DFT results

r²SCAN+D3(BJ) run on lanthanum yttrium oxide (La3YO6) in R-3, zirconium on the lanthanum site, substitution level 1/12 finished: net spin moment of the cell = 1 μB, largest spin moment on one atom = 0.056 μB
r²SCAN+D3(BJ) run on sodium silver aluminum fluoride (NaAg2AlF6) in R-3, neutral hydrogen at an interstitial site, 30-atom supercell finished: net spin moment of the cell = 1 μB, largest spin moment on one atom = 0.242 μB
r2SCAN run on Au2ZnAgPd4In4 in Cm (remark: doubtful: the cell and its end members may not have kept one structure) finished: energy of mixing from AuAgPd2In2 and AuZnPd2In2 in the P3m1 structure = -1.138 meV/atom
r²SCAN+rVV10 run on LaScO3 in P21/m, (001) surface, 6.4 Å film finished: ionization energy = 5.44 eV
LDA run on Zr2Ta2Se7S in Pm, close pair (remark: doubtful: it includes the strain energy of another functional's geometry) finished: interaction energy of the pair (negative for attraction) = 0.016 eV
PBEsol run on intermetallic Ag4Cu3Al(11-20) surface in R3m, thickness t = 4.2 Å finished: density of states within about 0.2 eV of the Fermi level = 0.439 states/eV per atom
LDA run on niobium cobalt telluride (NbCo2Te3) in P21/m finished: density of states within about 0.4 eV of the Fermi level = 0.899 states/eV per atom, spin polarisation near the Fermi level = -27.76 %, largest spin moment on one atom = 1.174 μB
LDA run on In2Ga2S3Te3, selenium on the sulfur site (site 1 of 3) in a sheet, substitution level 1/6 (remark: doubtful: it includes the strain energy of another functional's geometry) finished: substitution energy = 0.27 eV
LDA run on ScTeI in Pmmn, ultrathin sheet, 2-layer (remark: doubtful) finished: mean electron mass = 0.61 m_e
EAM (force field) run on Ni2Cu7 in P-31m, (10-10) surface, 11.2 Å film finished: surface energy = 2.43 J/m2
MACE-MPA-0 (machine-learned potential) run on sodium perrhenate in I41/a finished: volume = 15.3 Å³/atom
r2SCAN run on Y2C electride in R-3m, neutral Y vacancy, 36-atom cell finished: density of states within about 0.4 eV of the Fermi level = 0.672 states/eV per atom
PBEsol run on aluminum silicide (Al12Si) in Im-3, (001) surface plane, thickness t = 3.8 Å finished: work function = 3.99 eV
r2SCAN run on intermetallic HfZn3Al2Ga in C2/m finished: transverse speed of sound in a polycrystal = 2.854 km/s, elastic Debye temperature = 361.3 K
HSE06 run on intermetallic Fe2Co(10-10) surface in P-3m1, thickness t = 13.7 Å finished: calculated band gap = 0.00 eV
PBEsol run on W4Mo in I4/m finished: density of states within about 0.2 eV of the Fermi level = 0.487 states/eV per atom
r2SCAN run on body-centered cubic strontium(111) surface, thickness t = 5.4 Å finished: mean distance to the nearest neighbour = 3.897 Å, distance between the film's outermost nuclei = 3.866 Å, shortest distance between two atoms = 3.866 Å
PET-OMAD-S (machine-learned potential) run on Sr3Rh2Zn in R-3c, neutral Zn vacancy, 24-atom cell, from the pure elements finished: defect formation energy = 1.28 eV
HSE06 run on intermetallic La8PtAu2(110) surface in C2/m, thickness t = 15.0 Å (remark: doubtful: it includes the strain energy of another functional's geometry) finished: surface energy = 0.82 J/m2
r2SCAN run on zirconium tantalum germanide (Zr5TaGe4) in P4/m finished: density of states within about 0.4 eV of the Fermi level = 0.597 states/eV per atom
r2SCAN run on radium strontium bromide (RaSrBr4) in R-3m finished: lattice constant a = 5.432 Å, lattice constant c = 26.39 Å
r2SCAN run on In5As4Sb in Imm2 finished: volume = 29.8 Å³/atom
HSE06 run on Cs2MgBr3Cl in Immm finished: density = 3.738 g/cm³, mean distance to the nearest neighbour = 2.923 Å, lattice constant a = 5.154 Å, lattice constant b = 5.449 Å, lattice constant c = 17.88 Å, mean distance from Cl to its nearest neighbour = 2.577 Å
r2SCAN run on intermetallic Sc3RuGa2Al3 in P31m, neutral aluminum-site vacancy, 27-site supercell, all Δμ = 0 relative to the elemental phases finished: defect formation energy = 2.80 eV